First-principles data

compound  space group  functional  remark  result
C2 Fe1 Sc1  Amm2  DFT (r2SCAN)  -  largest spin moment within a sphere 1.68 μB
Cs3CoO3  Cmcm  r2SCAN+U+rVV10  -  nearest neighbours (Co–O) 1.77 Å; nearest neighbours (Cs–O) 2.88 Å
Ga1 Sn2 Sr1  C2/c  DFT (r2SCAN)  elastically unstable  elastic constant (C44) -9.0 GPa; elastic constant (C55) 11.7 GPa; elastic constant (C66) 17.0 GPa; elastic constant (C15) 1.6 GPa; elastic constant (C25) -0.1 GPa; elastic constant (C35) -0.3 GPa
VNi9Sn2  P4/mmm  DFT (r2SCAN)  metallic, and in good metals electrons carry most of the heat  bulk over shear modulus 2.20; longitudinal sound speed 5.85 km/s; transverse sound speed 3.11 km/s; mean sound speed 3.48 km/s; Debye temperature 453 K; minimum lattice thermal conductivity 1.3 W/(m K)